[detailed balance with unit sticking on optB88-vdW//rev-vdW-DF2] N2H4 adsorbed on Rh(211) (remark: the same calculation in rev-vdW-DF2 missed its lab check on binding energies): log10 k_des (s⁻¹) at 200 °C = -1.0, log10 k_des (s⁻¹) at 300 °C = 2.1, log10 k_des (s⁻¹) at 400 °C = 4.2
[transition-state theory on HSE06-D3(BJ)//r2SCAN+rVV10] a-MoO3 with 4.1 OH/nm² (Mo native oxide model), reaction O-H* + HfCp2Me2 → O-Hf(C5H5)Me2* + CpH (HfCp2Me2 = bis(cyclopentadienyl)dimethylhafnium), supercell area 1.46 nm², p_gas = 10 Pa (remark: r2SCAN+rVV10 missed its lab check on sticking probabilities; an upper limit; from a constrained structure, not a true saddle; one patch of a glass that a learned potential made; with estimated vibrations): log10 of the site-normalised net rate (s⁻¹) at 150 °C, parallel reactions not considered = -8.4, log10 of the site-normalised net rate (s⁻¹) at 250 °C, parallel reactions not considered = -7.2, log10 of the site-normalised net rate (s⁻¹) at 350 °C, parallel reactions not considered = -6.3, log10 of the site-normalised net rate (s⁻¹) at 450 °C, parallel reactions not considered = -5.7
[r2SCAN + transition-state theory with a kT/h prefactor] an N dangling bond (backed by three Ga) near the interface of Si3N4 on the polar faces of GaN, 0.9 Å into the GaN from interface 2, the N face, (000-1), of GaN against Si3N4, total charge 0, reaction: N• + H2 → N-H + H (remark: one path at one site in one model; the released atom ends up bonded, not free; not checked against measurements): zero-point-corrected log10 of the reverse reaction rate in s⁻¹ at 125 °C = 1.0, zero-point-corrected log10 of the reverse reaction rate in s⁻¹ at 400 °C = 6.1
[hybrid DFT (HSE06)] polar Pca2₁ phase of HfO2 with 3.12 cat.% La and 3.12 cat.% Ta, stress-free, Hf30LaTaO64 SQS supercell, one configuration (remark: not checked against measurements): ε_∞ (mean) = 4.44
[DFT (r2SCAN)] ordered Hf0.5Zr0.5O2 (P-1), Cu on the Zr site, ordered alloy (remark: the spin is unsure): Cu local moment for q = -2 (PAW sphere) = 0.65 μB
[ωB97M-V/C-PCM//B3LYP-D4] the aqueous cleavage of the Si-Ge bond of Si(GeH3)(OH)2-GeH3 (a cluster model of SiGe) by HO2⁻ (keeping its O-O bond), 3 further explicit waters, etchant at 1 mol/L, associative path (remark: this method missed its lab check; the change with temperature is unreliable; ωB97M-V's barriers for Ge and SiGe are far above those from measured etch rates): log10 of the per-bond transition state theory rate in s⁻¹ at 80 °C in 1 M etchant = 8.0
[HSE06 on r2SCAN geometries] amorphous InGaZnO4 of low density (4.75 g/cm³), O atom (bonded to 1 In and 2 Zn at 1.80 to 2.12 Å), defect-free, quenched sample 7 (remark: such values missed their lab check; a learned potential made the glass; the sign means little, as η is near 1): ¹⁷O quadrupolar coupling constant C_Q = 5.23 MHz
[optB88-vdW on rev-vdW-DF2 geometries] bare W(110) surface, ordered monolayer of the amine C6H7N (R-NH2 → RNH2*, R = phenyl), grafting density 4.04 molecules/nm², 2 per simulation cell (remark: not checked against measurements): energy change per molecule on reaction of the gas with the uncoated surface (negative if energy is released) = -1.36 eV
[optB88-vdW//rev-vdW-DF2] the reaction ZnCl* + H* → Zn* + HCl* on Co(0001) (remark: this method puts whole depositions too far uphill): energy change of the surface reaction, each species adsorbed on its own = 1.50 eV
[HSE06 ΔSCF] La-incorporated HfO2/SiO2 on Si(001), Si atom (bonded to 4 O at 1.59 to 1.66 Å; 1.7 Å into the amorphous SiO2 from the SiO2/HfO2 interface nearest the channel's lower face) in a stack (remark: atoms' shifts narrowly missed their lab check; one small model of the interface; the frozen core made Si's shifts 12% too large in test molecules; includes this model's interface dipole): silicon 2p binding energy minus its average over the interior of the Si layer = 4.10 eV
[harmonic transition-state theory on optB88-vdW//rev-vdW-DF2] surface reaction CH3CH(CH3)NC(CH3)NC(CH2)CH2_ads → CH3CH(CH2)NC(CH3)NC(CH2)CH2_ads + H_ads on single-crystal Cu(111) (remark: the same calculation in rev-vdW-DF2 missed its lab check on barriers): log10 k_fwd (s⁻¹) at 200 °C = -1.5, log10 k_fwd (s⁻¹) at 300 °C = 1.0, log10 k_fwd (s⁻¹) at 400 °C = 2.7, log10(k_rev/s⁻¹) at 300 °C, per site at unit coverages = 7.1
[rev-vdW-DF2] NO/Ir(211), simulation cell of 1.09 nm² in the surface plane: average E_ads at 0.9 adsorbates/nm², negative for exothermic adsorption = -2.93 eV, average E_ads at 3.7 adsorbates/nm², negative for exothermic adsorption = -2.88 eV, average E_ads at 5.5 adsorbates/nm², negative for exothermic adsorption = -2.68 eV, average E_ads at 7.3 adsorbates/nm², negative for exothermic adsorption = -2.50 eV, average E_ads at 9.1 adsorbates/nm², negative for exothermic adsorption = -2.41 eV, average E_ads at 11.0 adsorbates/nm², negative for exothermic adsorption = -2.30 eV
[r2SCAN+rVV10] Ru_5 cluster supported on a WSe2 monolayer, no reaction with the surface (remark: this method missed its lab check): energy of the heaped or upright form less the flat-lying form = -1.71 eV
[ωB97X-D3(BJ)] gas-phase formation of MoO2(SiH3)I and SiH3I from MoO2I2 and Si2H6 by silylation (remark: a species has a lower, rearranged form): newly formed Mo–Si bond distance in product 1 = 2.55 Å, Mayer bond index for the Mo-Si bond formed in the first product = 0.93, partial atomic charge (Hirshfeld) on Mo in product 1 = 0.71 e
[PBE0-D3(BJ)/SMD//B3LYP-D4] B(OH)2–NHSiH3 + H2O (aqueous B–N cleavage, SiBN cluster model), associative mechanism, in pure water, 3 extra water molecules treated explicitly (remark: this method missed its lab check): effective activation Gibbs energy at 25 °C (maximum rise above the lowest preceding minimum, reactants included) = 72.0 kJ/mol, lg(k/s⁻¹) per bond from Eyring theory in pure H2O at 25 °C = 0.2
[PBEsol on rescaled r2SCAN geometries] MoP (P-6m2), suspended (0001)-oriented film, 1.75 nm in thickness,, 11 atomic layers, Mo-terminated on both sides, T = 300 K, transport along [1-100] (remark: not checked against measurements): ballistic conductance per width G/W at -0.2 eV relative to the Fermi level = 15.5 G₀/nm, ballistic conductance per width G/W at -0.1 eV relative to the Fermi level = 14.4 G₀/nm, ballistic conductance per width G/W at +0.1 eV relative to the Fermi level = 13.0 G₀/nm, ballistic conductance per width G/W at +0.2 eV relative to the Fermi level = 13.2 G₀/nm